According to DFT-r2SCAN, CaPd<sub>2</sub>Ge<sub>2</sub> (#139) has an E<sub>form</sub> of -0.7 eV atom⁻¹.

According to r2SCAN+rVV10, CuHg2InSe4 (Cm) has a cell volume per atom of 26 Å^3/atom.

According to r2SCAN+rVV10, NdGaSb<sub>2</sub> (#122) has an E<sub>form</sub> of -0.8 eV atom⁻¹.

According to r2SCAN+rVV10, NiIrCl6 (P-31c) has a ρ of 4.50 g/cm3, an energy relative to the most stable decomposition products of -27 meV atom⁻¹ and a cohesive energy E<sub>c</sub> of 3.41 eV atom⁻¹.